Within r2SCAN with HSE06 band edges, a Clᵢ center in rhombohedral aluminum trifluoride (using elemental reference phases for the atomic chemical potentials) (remark: a lower state may be missing; not checked against measurements) is found to have a formation energy with Fermi level in mid gap of 4.60 eV and a most stable charge with Fermi level in mid gap of 0.00 e.
Within rev-vdW-DF2 with HSE06 band edges, a Mo_Ga center in gallium monophosphide (using elemental reference phases for the atomic chemical potentials) (remark: not checked against measurements) is found to have a formation energy with Fermi level in mid gap of 2.44 eV and a most stable charge with Fermi level in mid gap of 0.00 e.
Co on Si's site in 4H-SiC (P63mc) (on the 2b site with 4 C neighbours at a mean 1.89 Å, with the pure elements as reservoirs) was studied in r2SCAN with HSE06 band edges (remark: not checked against measurements), where its formation energy with Fermi level in mid gap equals 4.07 eV and its most stable charge with Fermi level in mid gap equals 0.00 e.
Pt on Mo's site in 2H-MoS2 (P63/mmc) (with the pure elements as reservoirs) was studied in rev-vdW-DF2 with HSE06 band edges (remark: not checked against measurements), where its formation energy with Fermi level in mid gap equals 4.85 eV and its most stable charge with Fermi level in mid gap equals -1 e.
Within rev-vdW-DF2 with HSE06 band edges, interstitial Mo in tetragonal PbTiO3 (P4mm) (with the pure elements as reservoirs) (remark: a lower state may be missing; an unsure finite-size correction; not checked against measurements) is found to have a formation energy with Fermi level in mid gap of 2.79 eV and a most stable charge with Fermi level in mid gap of 4 e.
Within r2SCAN with HSE06 band edges, a C_Zn center in zinc monoxide (using elemental reference phases for the atomic chemical potentials) (remark: not checked against measurements) is found to have a formation energy with Fermi level in mid gap of 2.42 eV and a most stable charge with Fermi level in mid gap of 2 e.
Within r2SCAN with HSE06 band edges, a Ruᵢ center in boron nitride (#216) (using elemental reference phases for the atomic chemical potentials) (remark: a lower state may be missing; an unsure finite-size correction; not checked against measurements) is found to have a formation energy with Fermi level in mid gap of 17.50 eV and a most stable charge with Fermi level in mid gap of 2 e.
Zr on Al's site in CuAu-ordered GaAlAs2 (P-4m2) (an ordered alloy, with the pure elements as reservoirs) was studied in rev-vdW-DF2 with HSE06 band edges (remark: not checked against measurements), where its formation energy with Fermi level in mid gap equals 1.10 eV and its most stable charge with Fermi level in mid gap equals 1 e.
A Fᵢ center in ordered Ge₀.₂₅Si₀.₇₅ (#115) (chemically ordered alloy, elemental reservoirs (Δμi = 0 for all species)) was studied in rev-vdW-DF2 with HSE06 band edges (remark: a lower state may be missing; not checked against measurements), where its formation energy with Fermi level in mid gap equals -1.90 eV and its most stable charge with Fermi level in mid gap equals -1 e.
A Zn_Zr center in monoclinic zirconium oxide (using elemental reference phases for the atomic chemical potentials) was studied in r2SCAN with HSE06 band edges (remark: not checked against measurements), where its formation energy with Fermi level in mid gap equals 7.83 eV and its most stable charge with Fermi level in mid gap equals -2 e.
C on N's site in ScAl7N8 (Cm) (an ordered alloy, on the 4b site with 3 Al + 1 Sc neighbours at a mean 1.91 Å, with the pure elements as reservoirs) was studied in hybrid DFT (HSE06) (remark: not checked against measurements), where its formation energy with Fermi level in mid gap equals 4.33 eV, its most stable charge with Fermi level in mid gap equals -1 e, its formation energy with Fermi level at valence band top (charge +4) equals 1.50 eV, its formation energy with Fermi level at valence band top (charge +3) equals 2.01 eV, its formation energy with Fermi level at valence band top (charge 0) equals 4.59 eV and its formation energy with Fermi level at valence band top (charge -1) equals 7.01 eV.
Within rev-vdW-DF2 with HSE06 band edges, C on Al's site in rhombohedral LaAlO3 (R-3c) (with the pure elements as reservoirs) (remark: not checked against measurements) is found to have a formation energy with Fermi level in mid gap of 8.11 eV and a most stable charge with Fermi level in mid gap of 1 e.